Simulation summary

Formula  Space group  System  Theory  Valence band maximum below the vacuum level [eV]
(010)-oriented BRbSe₃ surface  P2₁/c, no. 14  film thickness 18.4 Å  MS2  3.99